Simulation summary

SrSb2 in P21/m, (010) surface, 6.5 Å film; hybrid DFT (HSE06) (remark: doubtful); density of states within about 0.2 eV of the Fermi level 0.201 states/eV per atom
Nb2SnReSe8 in Cm; rev-vdW-DF2 (remark: doubtful: the cell and its end members may not have kept one structure); energy of mixing from Nb3ReSe8 and Sn3ReSe8 in the Cm structure 31.05 meV/atom
TiTe4 in P4/mcc; DFT-PBEsol; density of states within about 0.4 eV of the Fermi level 0.323 states/eV per atom; shear modulus (Hill average) 22.76 GPa; Young's modulus (Hill average) 56.48 GPa; elastic constant C11 88.04 GPa; elastic constant C12 15.81 GPa; elastic constant C13 22.65 GPa
Ca2BiF(001) in P21/c, 10.3 Å thick film; vdW-DF3-opt1; ionization energy 4.27 eV
Sc3Rh4Ga in R-3m, V_Sc^0 (8-fold site), vs. pure elements, 32 atoms/cell; DFT (r2SCAN); formation energy 3.63 eV
YPd5Ga in P4/mmm, Sn substituting for Ga, 1 in 4; HISS; density of states within about 0.4 eV of the Fermi level 0.204 states/eV per atom
BaSrBiSbO6 in R3, Rb_Ba, 1 of 4 replaced; DFT (LDA) (remark: doubtful: it includes the strain energy of another functional's geometry); substitution energy 3.64 eV
ordered Sc0.5In0.5N in P-4m2, In_Sc^0, vs. pure elements, 32 atoms/cell; hybrid DFT (HSE06) (remark: doubtful: it includes the strain energy of another functional's geometry); formation energy 3.71 eV
TaMo3Rh2Co2 in Fmm2; PET-OMat-S (machine-learned potential); bulk modulus 239 GPa
CrPS4 in C2/m, sheet, 2 layers; r2SCAN+rVV10; ionization energy 6.10 eV
Ti2Te in C2/m, (100) surface, 14.1 Å film; vdW-DF-C09; work function 3.71 eV
CaCu2Sb2O4Se2 in I4/mmm; r2SCAN+D3(BJ); lattice constant a 3.728 Å; lattice constant c 25.54 Å
α-Ga4GeO8, Mo_Ga (4-fold site), with 25% molybdenum; DFT-PBEsol; computed widest gap near the Fermi level 1.869 eV; computed gap between filled and empty levels 0.000 eV
ordered Sn0.75Ge0.25O2 in Cm, O_i^0, 36 atoms per supercell; hybrid DFT (HSE06); computed widest gap near the Fermi level 3.651 eV; computed gap between filled and empty levels 3.651 eV
HfSc5Ru4Ni2 in I4/mmm; DFT-PBEsol; density of states within about 0.4 eV of the Fermi level 0.426 states/eV per atom; shear modulus (Hill average) 70.77 GPa; Young's modulus (Hill average) 183.8 GPa; highest zone-centre vibration of the computed cell 305.6 cm⁻¹; energy of mixing from Sc3Ru2Ni and Hf3Ru2Ni in the P4/mmm structure -36.74 meV/atom; Poisson's ratio (Hill average) 0.298
MnTi3C2As2 in P3m1, Mn_As^0 (next to 6 Ti), 32 atoms per supercell; hybrid DFT (HSE06); density of states within about 0.4 eV of the Fermi level 0.292 states/eV per atom; spin polarisation near the Fermi level -8.30 %; net spin moment of the cell 12.79 μB; largest spin moment on one atom 4.244 μB
HfMoSb4 in Cm, Sn_Sb (next to 3 Hf and 2 Mo), 1 of 32 replaced; hybrid DFT (HSE06); substitution energy 0.63 eV
ScCuGe in P-62m, (10-10) surface, 11.1 Å film; HISS; computed band gap 0.00 eV
Zr5Ga3 in P63/mcm; HSE12s; density of states within about 0.4 eV of the Fermi level 0.685 states/eV per atom
AlGa4NP4 in P1; TASK (remark: doubtful); mean electron effective mass 0.36 m_e
In2O3 in C2/m; DFT (r2SCAN); computed band gap 1.15 eV; vs experiment: In2O3 (Ia-3): band gap = 2.7 eV (300 K, indirect)
Ti3Nb2C2N3 in I4/mmm, B_N (next to 2 Nb and 4 Ti), 1 of 15 replaced; DFT-PBEsol; density of states within about 0.4 eV of the Fermi level 0.372 states/eV per atom
Ta2NbMo3(110) in P4/mmm, 9.0 Å thick film; DFT (r2SCAN); work function 4.58 eV
YHfCoAs2(10-10) in P63mc, 10.4 Å thick film; DFT (r2SCAN); mean distance to the nearest neighbour 2.531 Å; distance between the film's outermost nuclei 9.031 Å; shortest distance between two atoms 2.312 Å
MgCoO3(0001) in R-3, 4.5 Å thick film; DFT-PBEsol; surface energy 1.12 J/m2
HfZrSn in P4/nmm; DFT (r2SCAN); volume 22.7 Å³/atom
NaSnBr3, Cl substituting for Br (next to 3 Na and 3 Sn) in a sheet, 1 in 12; hybrid DFT (HSE06); substitution energy -0.23 eV
Ti4NbAl5 in Cm, Si_Al (next to 6 Al, 2 Nb and 4 Ti), 1 of 15 replaced; HISS; density of states within about 0.4 eV of the Fermi level 0.458 states/eV per atom
Ca2PbI6 in P-31m, H_i^0, 27 atoms per supercell; HSE06+D3(BJ) (remark: doubtful); computed widest gap near the Fermi level 1.968 eV
IrPd2Te6(10-10) in P-31m, 18.5 Å thick film; hybrid DFT (HSE06) (remark: doubtful: it includes the strain energy of another functional's geometry); surface energy 0.57 J/m2
TaP in I41md, Sc_Ta, 1 of 18 replaced; PET-OMat-S+D3(BJ) (machine-learned potential); substitution energy -0.28 eV
Y2ScN3(11-20) in P-3m1, 5.0 Å thick film; SOGGA; work function 2.87 eV